{"compound": "La2GeCN4F2", "space_group": "C2/m, monoclinic", "method": "r2SCAN", "remark": "doubtful: the cell and its end members may not have kept one structure", "mixing energy relative to LaCN2F and LaGeN2F in the Cmcm structure [meV atom⁻¹]": 37.53}